Simulation summary

According to r2SCAN (VASP), Na_i at the (0001) quadruple Shockley-type stacking fault (4,4) in SiC [No. 186] (4H polytype, Zhdanov stacking sequence running towards the silicon face, in the +1 charge state) (remark: not checked against measurements; uncertain by about 0.01 eV from the potential step across the fault) has a ΔE_seg (most stable site in or adjacent to the polar fault vs. the side where the guest is lower in energy, < 0 if bound) of 0.125 eV.
At the r2SCAN+rVV10 level, a free-standing (110) film of 6 cation layers cut from tetragonal (P42/nmc) HfO2 (indexed on a 3.6 × 3.6 × 5.2 Å cell, with 2 HF taken up on each face per 26 Å² cell) (remark: not checked against measurements) shows a bulk energy difference ΔE, parent phase minus monoclinic (P21/c) phase of 127.8 meV per cation.
At the HSE06 on r2SCAN geometries level, an O atom (bonded to 4 Zn; 3.12 Å from the defect) at an O vacancy holding one H (charge -1; as H on metal; the missing O was bonded to 1 In and 3 Zn; nearest metals Zn at 1.5 Å, Zn at 1.8 Å, In at 2.0 Å, Zn at 2.5 Å and Zn at 3.1 Å) in a-InZnO (In:Zn = 1:3) (remark: such values missed their lab check; a learned potential made the glass; it may ionize in a larger cell; metals trap two of the electrons, and in HSE06 such forms are almost never as stable as charge +1) shows a nuclear quadrupole coupling constant C_Q of ¹⁷O of -1.91 MHz.
At the r2SCAN with semicore states level, a Zn atom (bonded to 5 O at 1.95 to 2.18 Å) in amorphous InGaZnO4 (cooled at 3 K/ps) (defect-free, quenched sample 8) (remark: such values missed their lab check; a learned potential made the glass) shows a zinc-67 quadrupolar coupling C_Q of 20.3 MHz.
According to r2SCAN+rVV10+SOC, free-standing 2H-WSe₂ monolayer with an Mo interstitial inside the layer (remark: the same atoms are lower as another defect; such values missed their lab check) has a donor level (+1/0) above E_v of 0.15 eV, a donor level (+1/0) below E_c of 1.26 eV, an ε(+1/0) − E_vac of -4.94 eV, an acceptor level (0/-1) above E_v of 1.39 eV, an acceptor level (0/-1) below E_c of 0.02 eV and an ε(0/-1) − E_vac of -3.70 eV.
At the r2SCAN+SOC + Boltzmann transport with a constant relaxation time level, ScAuAl intermetallic [No. 190] (r2SCAN lattice parameters and atomic positions) (remark: the same calculation in r2SCAN missed its lab check on Hall coefficients for a constant mean free path; so anisotropic that a polycrystal's value can lie far from the mean) shows an ordinary low-field Hall coefficient R_H for B ∥ a at 295 K (negative for electrons) of 0.424 ×10⁻¹⁰ m³/C, an initial slope dρ_H/dB of the ordinary Hall resistivity at 295 K for B ∥ c (negative if electron-like) of 31.1 ×10⁻¹⁰ m³/C and an ordinary Hall effect (OHE) coefficient averaged over orientations at 295 K (weak field, negative for electrons) of 10.7 ×10⁻¹⁰ m³/C.
At the a collision-limit estimate on ωB97M-V//PBE0-D3(BJ) level, the gas-phase reaction [ScMe3]2 → 2 ScMe3 (remark: not checked against measurements; unsure, as CCSD(T) disagrees) shows a log10 of an upper bound on the high-pressure rate constant in s⁻¹ at 200 °C of -2.3, a log10 of an upper bound on the high-pressure rate constant in s⁻¹ at 300 °C of 1.6 and a log10 of an upper bound on the high-pressure rate constant in s⁻¹ at 400 °C of 4.4.
At the r²SCAN level, InP (space group F-43m) doped with 7.3×10²⁰ cm⁻³ Te occupying 3.7% of the P sublattice (neutral dopants in a periodic supercell, lattice constants fixed at the undoped r2SCAN+rVV10 values, without SOC) (remark: the same calculation in HSE06 missed its lab check) shows a Burstein–Moss shift ΔE_BM (undoped host, rigid bands, same electron concentration) of 1.036 eV, an electron effective mass from the plasma frequency (undoped host, rigid bands, same n) of 0.276 mₑ and an unscreened ħω_p (undoped host, rigid bands, same electron concentration) of 1.90 eV.
According to PBEsol + Boltzmann transport with a constant mean free path, antiperovskite Ni₃InN (r2SCAN lattice parameters and atomic positions) (remark: not checked against measurements) has an orbital magnetoresistance with the field perpendicular to the current (three-axis average, field × mean free path = 100 T nm) of 0.95 %, an orbital magnetoresistance with the field perpendicular to the current (three-axis average, field × mean free path = 1000 T nm) of 54 %, a three-axis-averaged longitudinal orbital magnetoresistance at Bλ = 100 T·nm of 0.41 % and a three-axis-averaged longitudinal orbital magnetoresistance at Bλ = 1000 T·nm of 6.9 %.
According to r²SCAN, Heusler LuNi₂Sn (r2SCAN lattice parameters and atomic positions) has a ballistic conductance per unit area across the (001) plane of 0.532 ×10¹⁵ S/m², a ballistic conductance per unit area across the (110) plane of 0.585 ×10¹⁵ S/m² and a ballistic conductance per unit area across the (111) plane of 0.609 ×10¹⁵ S/m².
According to r²SCAN, the vacancy–H complex (Va_Al–Hᵢ) in alpha-Al₂O₃ [No. 167] (charge state -2, C1 symmetry) has a d(H–O) at the defect of 0.987 Å, a H···O distance from the defect H atom to the nearest acceptor it points toward of 2.14 Å and a net μ_spin of 0 μB.
At the r²SCAN level, 4H-SiC (P63mc) with N on 2.08% of the Si sites (1.0×10²¹ cm⁻³) (periodic array of neutral dopants, site beside 4 C (hexagonal), at the undoped r2SCAN lattice, site symmetry 3m, no spin-orbit coupling) (remark: not checked against measurements; another form is close in energy, and other methods may prefer it; other states lie between the host-like edges) shows a calculated bandgap shift upon doping, measured between the host-like band edges of 0.064 eV.
At the r2SCAN+rVV10 level, HNEtMe adsorbed on α-quartz SiO2(0001) with 9.7 geminal silanols per nm² (molecularly adsorbed at 0.70 per nm²) (remark: this method missed its lab check; at best metastable, as a reacted form is lower in r2SCAN+rVV10) shows an adsorption energy (negative if bound) of -0.79 eV.
According to PBE0-D3(BJ), the gas-phase reaction Ti(MeCp)(OiPr)3 → Ti(MeCp)(OH)(OiPr)2 + propene (remark: not checked against measurements) has a reaction enthalpy ΔH_r at T = 298 K of 82.5 kJ/mol and an entropy change of the reaction at 298 K and 1 bar of 181 J/(mol K).
At the r2SCAN+SOC level, Lu5Ge3C [P63/mcm] (r2SCAN structure) shows a v_F (Fermi-surface average) of 2.71 ×10⁵ m/s.
At the r2SCAN+rVV10 level, Si(OEt)4 adsorbed on amorphous Si3N4 with 4.3 NH2 and 4.3 NH per nm² (molecularly adsorbed at 0.86 per nm²) (remark: not checked against measurements; one small patch, and a learned potential made the glass; the surface is metastable, as it has a lower form) shows an adsorption energy (negative if bound) of -0.96 eV.
At the harmonic transition-state theory on r2SCAN+rVV10//rev-vdW-DF2 level, the reaction Rh(CH3CH(CH2)CH3)Cl2* → Rh(CH3C(CH2)CH3)Cl2* + H* on Al/Rh-terminated RhAl(110) (remark: the same calculation in rev-vdW-DF2 missed its lab check on barriers; the saddle is mainly another motion than the bond's breaking; further bonds break past the saddle) shows a 200 °C forward rate constant, log10(k/s⁻¹) of 10.7, a 300 °C forward rate constant, log10(k/s⁻¹) of 11.1, a 400 °C forward rate constant, log10(k/s⁻¹) of 11.4 and a lg(k_rev/s⁻¹) at 300 °C, site-normalised, unit coverages of 5.0.
At the DD-r2SCAN level, Sb on Si's site next to interstitial H in diamond cubic Si [Fd-3m] (net spin 0 μB at charge +2 and 1 μB at charge +1) (remark: one charge is never the lowest (negative U); the pair isn't bound at some charges) shows a total mass-weighted distortion ΔQ (+2/+1) of 0.82 amu^½ Å and a largest atom displacement on changing charge state, +2/+1 of 0.14 Å.
According to LAK on r2SCAN geometries, an O atom (bonded to 3 In and 1 Ga; 2.70 Å from the defect) at interstitial H (charge -1; as H on metal; nearest metals In at 1.9 Å, In at 2.0 Å, Ga at 3.0 Å, In at 3.1 Å and In at 3.4 Å) in a-InGaO (In:Ga = 3:1) (remark: such values missed their lab check; a learned potential made the glass; usually not the lowest form at this charge; includes a lasting rearrangement of the glass) has a nuclear quadrupole coupling constant C_Q of ¹⁷O of -2.31 MHz.
At the r²SCAN level, O-site vacancy in amorphous quaternary In–Ga–Zn–O, In:Ga:Zn = 1:1:4 (156-atom model no. 3) (remark: a learned potential made the glass; not checked against measurements; the RPA puts such levels lower in energy) shows a CTL (+2/0) depth from the CBM, most stable site at each charge of -0.20 eV.
At the r2SCAN+rVV10 level, an unsupported (-111) nanosheet comprising 2 cationic layers of m-ZrO₂ (P21/c) (uncovered surfaces) (remark: not checked against measurements) shows an eff. coordination no., cation layer 1 from the surface, avg. of both faces of 5.8.
According to ωB97X-D3(BJ), the gas-phase ligand exchange GeH4 + Al(CH3)3 → GeH3CH3 + AlH(CH3)2 has a length of the first reactant's germanium–hydrogen bond undergoing reaction of 1.53 Å, a Mayer's bond order for the reacting germanium-hydrogen bond in the first-listed reactant of 0.96, an atomic charge of Ge in the first reactant from Hirshfeld population analysis of 0.24 e, an internuclear distance of the reacting Al–C bond in the second reactant of 1.96 Å, a Mayer bond order of the reacting Al-C bond in the second reactant of 1.05 and a Hirshfeld charge of the aluminum atom in the second reactant of 0.59 e.
At the PBE0-D3(BJ) on r2SCAN+rVV10 geometries level, the reaction Si-O + HBr → Si-Br + H-O of one molecule with one Si-O bond in OSG (SiCOH) with a Si-CH₂-Si to Si-O-Si ratio of 1:3 (Si₃₂C₁₆O₄₈H₃₂ cell) (a single 1.64 Å bond, picked for its low TS energy, between the attacked Si (bound to 3 O, 1 C) and the leaving O (bound to 2 Si, bond angle 135°)) (remark: the same calculation in r2SCAN+rVV10 missed its lab check on reaction energies; the glass is a bond-switching model) shows a ΔE_rxn (vs. free molecule + empty glass, negative = favourable) of 0.31 eV.
According to r²SCAN, an O atom (bonded to 2 In, 1 Ga and 1 Zn; 3.00 Å from the defect) at interstitial H (charge +1; as a hydroxyl; nearest metals Zn at 2.4 Å, In at 2.4 Å, In at 2.7 Å, In at 2.8 Å and In at 3.0 Å) in amorphous 4:2:3 indium-gallium-zinc oxide (remark: not checked against measurements; a learned potential made the glass; without the cell's charged background, about 0.2 eV higher per unit of positive charge; with the core hole its sign may differ) has an initial-state oxygen 1s core-electron binding energy minus its mean value in the film without defects of 0.32 eV and an initial-state contribution to the O 1s binding energy shift, referenced to the same atom with no defect present of 0.10 eV.
According to r²SCAN, a Zn atom (bonded to 4 O at 1.92 to 2.00 Å) in amorphous 2:1:1 indium-gallium-zinc oxide (no defects, quench #1) (remark: such values missed their lab check; a learned potential made the glass) has a zinc-67 quadrupolar coupling C_Q of -13.6 MHz and a quadrupolar asymmetry of 0.82.
At the detailed balance with unit sticking on r2SCAN+rVV10//rev-vdW-DF2 level, SiF₄ on Si-terminated C54-TiSi₂(111) (remark: the same calculation in rev-vdW-DF2 missed its lab check on binding energies) shows a desorption rate constant at 200 °C, log10(k/s⁻¹) of 12.9, a desorption rate constant at 300 °C, log10(k/s⁻¹) of 13.1 and a desorption rate constant at 400 °C, log10(k/s⁻¹) of 13.2.
According to B3LYP-D4/C-PCM, the aqueous reaction of water with the Y₂O₃ model cluster Y(OH)₂(H₂O)-OY(OH)₂(H₂O) that breaks the Y–O bond (microsolvated by 3 additional waters, hydrolysis in pure water) (remark: this method missed its lab check; rough, as its top isn't a saddle; the metal has fewer neighbors than in many solids, so may react far more easily than its film; the metal may hold too few waters; ωB97M-V's barriers on metals are below measured ones; forms with a further bridge, which can be much lower, were left out) has a free-energy increase ΔG at 25 °C between the two states identified by ωB97M-V as setting the barrier of 25.9 kJ/mol.
According to LAK on r2SCAN geometries, Bi-substituted SnO₂ (P42/mnm, Sn-site dopant fraction x = 4.17%, N_Bi = 1.1×10²¹ cm⁻³) (periodic charge-neutral doping, pristine r2SCAN lattice constants, SOC not included) (remark: not checked against measurements; its carriers are neither clearly free nor bound) has a doped-to-undoped conduction band velocity ratio at the filling level for one electron per dopant, corrected for supercell band folding of 0.92, a Bloch character of the unfolded conduction band at the filling level for one electron per dopant atom of 79 %, a Bi contribution to the conduction band at the energy reached by filling it with one electron per dopant of 2.8 % and a conduction-band character from the original atom on the dopant site before substitution, at the one-electron-per-dopant Fermi level of 2.3 %.
At the LAK on r2SCAN geometries level, an O atom (bonded to 2 In and 2 Zn; 2.93 Å from the defect) at an O vacancy (charge 0; the missing O was bonded to 1 In, 1 Ga and 2 Zn; nearest metals Ga at 1.7 Å, In at 1.9 Å, Zn at 2.0 Å, Zn at 2.6 Å and Ga at 2.8 Å) in amorphous 2:1:3 indium-gallium-zinc oxide (remark: such values missed their lab check; a learned potential made the glass; it may ionize in a larger cell; the sign means little, as η is near 1) shows a nuclear quadrupole coupling constant C_Q of ¹⁷O of -3.02 MHz.
According to rev-vdW-DF2//r2SCAN+rVV10, the etch reaction Ru(s) + 2 HCl(g) + 2 CO(g) → RuCl2(CO)2(g) + H2(g) of bulk Ru [P63/mmc] (remark: only r2SCAN+rVV10 has a lab check's verdict) has an overall reaction energy, normalized per atom removed of -0.69 eV.
At the a collision-limit estimate on CCSD(T)//PBE0-D3(BJ) level, the gas-phase reaction SnF2(OH)2 → SnF2(OH) + OH (remark: not checked against measurements) shows a log10 of an upper bound on the high-pressure rate constant in s⁻¹ at 200 °C of -22.7, a log10 of an upper bound on the high-pressure rate constant in s⁻¹ at 300 °C of -15.6 and a log10 of an upper bound on the high-pressure rate constant in s⁻¹ at 400 °C of -10.6.
At the ωB97M-V//ωB97X-D3(BJ) level, the gas-phase dissociative electron attachment e⁻ + acnac → CH3C(O)CHC(CH3)N + CH3⁻ (parent molecule: the neutral radical of the 4-methylamino-3-penten-2-onato ligand) (remark: not checked against measurements) shows a 0 K thermochemical threshold energy of 3.01 eV.